Calculated properties

a mean-field microkinetic model on r²SCAN+rVV10//rev-vdW-DF2 (worse than guessing on published processes) run on thermal ALD of NiSi on Ni/Si-terminated NiSi(010) (axes b < a < c) from Ni(CH2CHCH2)Cp, then Si3H8, doses: 10 Pa for 2 s then 100 Pa for 10 s, with 5 s purges (remark: this model missed its lab check; growth from the precursor alone may be false; the precursor already loosens a ligand as it lands; the model has no sink for the precursor's carbon, so any that stays limits growth; saturation is unsure, as dense layers rebuild the surface; no growth of NiSi, with solid C favoured; that may be false, as this functional puts deposition too far uphill; not yet steady; a gap in growth may be false, as a full layer can jam in the model) finished: net Ni growth per cycle (200 °C) = 0.032 atoms/nm², net Si growth per cycle (200 °C) = 0.064 atoms/nm²